DFT results

SiH(NMe2)3 adsorbed on α-quartz SiO2(0001) with 9.7 geminal silanols per nm², coverage 0.70 per nm², intact
functional: RPBE-D3//r2SCAN+rVV10
remark: the same calculation in r2SCAN+rVV10 missed its lab check
adsorption energy (negative if bound): -0.69 eV

InMe3 adsorbed on hydroxylated α-Al2O3(0001), with 15.3 bridging OH per nm², coverage 0.73 per nm², intact
functional: ωB97M-V//r2SCAN+rVV10
remark: not checked against measurements
adsorption energy (negative if bound): -1.30 eV

Hf(OiPr)4 adsorbed on hydroxylated monoclinic HfO2(-111), with 2.3 terminal OH and 2.3 bridging OH per nm², coverage 0.57 per nm², intact
functional: HSE06-D3//r2SCAN+rVV10
remark: not checked against measurements; counts from the monomer, though the vapour can be largely dimers
adsorption energy (negative if bound): -4.29 eV

Hf(NEt2)4 adsorbed on bare Ru(0001), coverage 0.63 per nm², intact
functional: vdW-DF2
remark: the same calculation in r2SCAN+rVV10 missed its lab check
adsorption energy (negative if bound): -0.78 eV

N2 adsorbed on Mo(110) precovered with 23.2 B per nm², 1.12 nm² cell
functional: RPBE//rev-vdW-DF2
remark: the same calculation in rev-vdW-DF2 missed its lab check on clean surfaces
adsorption energy (negative if bound): 0.67 eV
change in adsorption energy from the clean surface (positive if weaker): 1.45 eV

SiBr4 adsorbed on Cl-terminated Si(100)-(2×1) with one Cl per dimer atom, coverage 0.85 per nm², intact
functional: ωB97M-V//r2SCAN+rVV10
remark: not checked against measurements
adsorption energy (negative if bound): -0.39 eV

CO2 adsorbed on β-Si3N4(0001) with 6.0 NH2 and 6.0 NH per nm², coverage 0.67 per nm², intact
functional: rev-vdW-DF2//r2SCAN+rVV10
remark: not checked against measurements
adsorption energy (negative if bound): -0.21 eV